First-principles data

Calculations on HfZrNbN3 (space group Imm2, no. 44) ((100) biaxial strain, ε = +2.25%) with SevenNet-0 (machine-learned potential) yield an average volume per atom of 12.0 Å³ per atom.